HSE predicts that Li2 O3 Si1 (Cmc21) has a theoretical band gap of 7.2 eV.
r²SCAN gives ScSnTe2 (R-3m) a density of 5.75 g/cm³, an energy above competing phases of 282 meV/atom, a cohesive energy of 3.64 eV/atom and a states at Fermi level of 0.58 per eV per atom.
r²SCAN gives BaMg2Al2N4 (P4/m) a formation energy of -1.2 eV/atom.
HSE gives CaCe3Co4Si4 (P4mm) a theoretical band gap of 0.0 eV.
r²SCAN+rVV10 predicts that Be1 Hg4 Se8 Zn3 (P1) has a density of 6.93 g/cm³, an energy above competing phases of 26 meV/atom and a cohesive energy of 2.62 eV/atom.
r²SCAN predicts that the (-121) facet of Ni3 Pt2 (P-1) has a surface energy of 1.8 J/m2.
r²SCAN gives Na4TeO5 (P-1) a formation energy of -1.7 eV/atom.
r²SCAN gives the (110) facet of Ga1 Mo2 Zn3 (P4132) (slab: large) an adsorption energy of C by r2SCAN of 1.79 eV, an adsorption energy of O by r2SCAN of -1.23 eV and an adsorption energy of C less that of O by r2SCAN of 3.02 eV.
r²SCAN gives Mg2PdO4 (Imma) a shear modulus of 64 GPa and a Young's modulus of 168 GPa.
r²SCAN+rVV10 predicts that Nd1 Ni1 Si1 (P4/nmm) has a density of 6.76 g/cm³ and a states at Fermi level of 0.784 per eV per atom.
r²SCAN gives O8 Pb5 (C2/m) a density of 8.80 g/cm³ and a cohesive energy of 3.88 eV/atom. Experiment gives O8 Pb5 (phase not stated) a density of 9.514 g/cm³ (tetragonal).
r²SCAN predicts that Ca1 Rh2 Si2 (I4/mmm) has a shear modulus of 84 GPa and a Young's modulus of 207 GPa.
r²SCAN gives Pd3 Se2 (R32) a shear modulus of 33 GPa and a Young's modulus of 89 GPa.
r²SCAN gives the (112) facet of N4 O1 Si1 Th1 Y2 (I4/mcm) a surface energy of 1.7 J/m2.
G0W0 with spin-orbit coupling predicts that Sb8O11 (P3m1) has a theoretical band gap of 2.9 eV.
r²SCAN predicts that In5 Ir1 Sm3 (P-62m) has a formation energy of -0.7 eV/atom.